Computed values

formula  case  method  remark  mean initial-state O 1s core-level shift (CLS) in binding energy vs. the same atoms without the defect [eV]
amorphous InGaZnO4  12 O atoms (those within 4 Å of the defect) at interstitial H (charge -1; as H on metal; nearest metals Zn at 1.6 Å, In at 1.9 Å, Zn at 2.6 Å, Ga at 3.0 Å and In at 3.3 Å)  DFT (r2SCAN)  not checked against measurements; a learned potential made the glass; usually not the lowest form at this charge; without the cell's charged background, about 0.2 eV higher per unit of positive charge  -0.08